Calculated properties

Compound, Symmetry, Theory, Small-sphere absorption in water over the 400–700 nm range [μm²/μm³], Small-sphere absorption in water over the 700–1350 nm range [μm²/μm³]
Ca2Ni3Cu4, Fmmm, r2SCAN meta-GGA, 22, 4.9